[r2SCAN meta-GGA] ZrTaN3 [Pnma, orthorhombic]: mean Bader basin volume (Zr) = 10.1 Å³, mean Bader basin volume (Ta) = 9.6 Å³, mean Bader basin volume (N) = 11.3 Å³
[r2SCAN meta-GGA] ZrWRh6 [P4/mmm]: mean Bader basin volume (Zr) = 11.6 Å³, mean Bader basin volume (W) = 13.2 Å³, mean Bader basin volume (Rh) = 15.3 Å³
[r2SCAN meta-GGA] TiCo4Zn [F-43m, cubic]: mean Bader basin volume (Ti) = 10.1 Å³, mean Bader basin volume (Co) = 12.6 Å³, mean Bader basin volume (Zn) = 12.9 Å³
[r2SCAN meta-GGA] Ni12Ga3Sn [P4/mmm, tetragonal]: mean Bader basin volume (Ni) = 11.3 Å³, mean Bader basin volume (Ga) = 11.0 Å³, mean Bader basin volume (Sn) = 14.4 Å³
[r2SCAN meta-GGA] LaCoBN [P4/nmm]: mean Bader basin volume (La) = 18.4 Å³, mean Bader basin volume (Co) = 11.8 Å³, mean Bader basin volume (B) = 6.6 Å³, mean Bader basin volume (N) = 14.2 Å³
[r2SCAN meta-GGA] Pb4Hf2Sb2O13 [Imm2, orthorhombic]: mean Bader basin volume (Pb) = 21.9 Å³, mean Bader basin volume (Hf) = 9.9 Å³, mean Bader basin volume (Sb) = 8.9 Å³, mean Bader basin volume (O) = 13.7 Å³
[r²SCAN+U+rVV10] CsCaCrCl6 [P312, trigonal]: mean Bader basin volume (Cs) = 38.7 Å³, mean Bader basin volume (Ca) = 13.1 Å³, mean Bader basin volume (Cr) = 9.2 Å³, mean Bader basin volume (Cl) = 32.7 Å³
[r2SCAN meta-GGA] Co4Ga3Sn [R-3m, rhombohedral]: mean Bader basin volume (Co) = 12.3 Å³, mean Bader basin volume (Ga) = 11.9 Å³, mean Bader basin volume (Sn) = 15.7 Å³